Simulation summary

| formula | space group | case | functional | remark | result |
|---|---|---|---|---|---|
| RhAgF6 | R-3 | - | WC | - | density of states within about 0.2 eV of the Fermi level 0.710 states/eV per atom; spin polarisation near the Fermi level -72.11 %; largest spin moment on one atom 0.864 μB |
| Fe6CoPt2Ni | P4mm | under an applied pressure of 5 GPa | PBEsol | - | density of states within about 0.2 eV of the Fermi level 0.871 states/eV per atom; spin polarisation near the Fermi level -41.45 %; largest spin moment on one atom 2.864 μB |
| ZnGeSe | P3m1 | - | HSE06 | - | density of states within about 0.2 eV of the Fermi level 0.292 states/eV per atom; mean Fermi velocity 8.512 10⁵ m/s |
| Nb2Hf2C3 | R3m | - | r2SCAN | - | density of states within about 0.2 eV of the Fermi level 0.366 states/eV per atom |
| Hf2CrAg | P4/mmm | - | revTPSS | - | density of states within about 0.2 eV of the Fermi level 0.908 states/eV per atom; mean Fermi velocity 3.210 10⁵ m/s |
| HfRu2Cu | P4/mmm | under an applied pressure of 4 GPa | r2SCAN | - | density of states within about 0.2 eV of the Fermi level 1.036 states/eV per atom; mean Fermi velocity 3.621 10⁵ m/s |
| Ca2Rh | I4/mmm | - | HISS | - | density of states within about 0.2 eV of the Fermi level 0.375 states/eV per atom; energy relative to the Fm-3m structure -112.4 meV/atom |
| Ti3Ta2NbGe4 | Amm2 | +2% biaxial strain in (001), no Poisson relaxation | r2SCAN | - | density of states within about 0.2 eV of the Fermi level 0.355 states/eV per atom; energy relative to the unstrained cell 14.41 meV/atom; mean in-plane stress, positive in tension 7.048 GPa |
| Nb3CN2 | Immm | +4.5% shear strain between [010] and [001] | r2SCAN+rVV10 | - | density of states within about 0.2 eV of the Fermi level 0.368 states/eV per atom |
| V4Au | Fmmm | on the lattice of Ta4Au | r2SCAN | doubtful: a control may not isolate what it is meant to, or may not be quite as described | density of states within about 0.2 eV of the Fermi level 1.218 states/eV per atom |
| SrRh2Se6 | P-31m | - | r2SCAN-L | - | density of states within about 0.2 eV of the Fermi level 0.438 states/eV per atom |
| Hf2TaTe6 | C2/m | - | r2SCAN+D3(BJ)-ATM | - | density of states within about 0.2 eV of the Fermi level 0.417 states/eV per atom |
| gamma-zirconium monohydride | - | +1.6% biaxial strain in (001), no Poisson relaxation | PBEsol | doubtful | density of states within about 0.2 eV of the Fermi level 0.547 states/eV per atom; mean Fermi velocity 3.112 10⁵ m/s |
| TiNb2Ge | Cmcm | - | WC | - | density of states within about 0.2 eV of the Fermi level 0.778 states/eV per atom |
| PdNi3 | I4/mmm | - | optB88-vdW | - | density of states within about 0.2 eV of the Fermi level 1.659 states/eV per atom; spin polarisation near the Fermi level -78.94 %; largest spin moment on one atom 0.689 μB |
| PdPt2NiGe2 | P3m1 | - | HSE06 | - | density of states within about 0.2 eV of the Fermi level 0.251 states/eV per atom |
| ZrNbO4 | R-3m | uniaxially strained by +2% along [0001] | LAK | - | density of states within about 0.2 eV of the Fermi level 1.062 states/eV per atom |
| BaIrIn2 | Cmcm | +1% isotropic strain within the (001) plane | r2SCAN | - | density of states within about 0.2 eV of the Fermi level 0.483 states/eV per atom |
| Zr3TiC2Sn2 | P3m1 | - | r2SCAN | - | density of states within about 0.2 eV of the Fermi level 0.414 states/eV per atom |
| MnIr2Al3 | P4/mmm | - | vdW-DF-cx | - | density of states within about 0.2 eV of the Fermi level 0.453 states/eV per atom; spin polarisation near the Fermi level -73.11 %; largest spin moment on one atom 1.629 μB |
| Sb4SSe5 | C2/m | -3.6% biaxial strain in (001), no Poisson relaxation | MS1 | - | density of states within about 0.2 eV of the Fermi level 0.151 states/eV per atom |
| Sr2Zn3Ga4Si | P-4m2 | +1.6% biaxial strain in the (001) plane, other dimensions held | r2SCAN | doubtful | density of states within about 0.2 eV of the Fermi level 0.264 states/eV per atom; energy relative to the unstrained cell 3.680 meV/atom |
| Nb3W2 | C2/m | in the unit cell of V3W2 | r2SCAN | - | density of states within about 0.2 eV of the Fermi level 0.472 states/eV per atom; shear modulus (Hill average) 137.3 GPa; Young's modulus (Hill average) 372.0 GPa; Poisson's ratio (Hill average) 0.355; longitudinal speed of sound in a polycrystal 6.377 km/s; transverse speed of sound in a polycrystal 3.022 km/s |
| La4RuAu3 | Pmm2 | - | TM | - | density of states within about 0.2 eV of the Fermi level 0.732 states/eV per atom |
| Mn2AlZn | P4/mmm | - | r2SCAN | - | density of states within about 0.2 eV of the Fermi level 0.546 states/eV per atom; mean Fermi velocity 4.062 10⁵ m/s; spin polarisation near the Fermi level -44.84 %; shear modulus (Hill average) 65.80 GPa; Young's modulus (Hill average) 159.2 GPa; elastic constant C11 174.0 GPa |
| Sr2AgBi | P4/mmm | P4/mmm configuration 2 prior to optimization | r2SCAN | - | density of states within about 0.2 eV of the Fermi level 0.294 states/eV per atom; mean Fermi velocity 5.424 10⁵ m/s; energy relative to the P4/mmm (form 1) structure -66.15 meV/atom |
| CaAgAs | P-6m2 | - | r2SCAN | - | density of states within about 0.2 eV of the Fermi level 0.179 states/eV per atom; mean Fermi velocity 3.930 10⁵ m/s; shear modulus (Hill average) 25.81 GPa; Young's modulus (Hill average) 67.73 GPa; elastic constant C11 131.7 GPa; elastic constant C12 75.22 GPa |
| TaWGe | P-62m | - | r2SCAN | - | density of states within about 0.2 eV of the Fermi level 0.302 states/eV per atom |
| AuSnBi | R-3m | - | rev-vdW-DF2 | - | density of states within about 0.2 eV of the Fermi level 0.428 states/eV per atom; energy relative to the I4mm structure 48.43 meV/atom |
| Mg2Ga | C2/m | - | PBEsol | - | density of states within about 0.2 eV of the Fermi level 0.351 states/eV per atom; energy relative to the P-62c structure 60.62 meV/atom |
| TiNi4Al5 | P4/mmm | -1% biaxial strain in the (001) plane | PBEsol | - | density of states within about 0.2 eV of the Fermi level 0.499 states/eV per atom; energy relative to the unstrained cell 1.864 meV/atom; mean in-plane stress, positive in tension -2.086 GPa |
| CoIn2Si2 | C2/m | - | r2SCAN | - | density of states within about 0.2 eV of the Fermi level 0.464 states/eV per atom |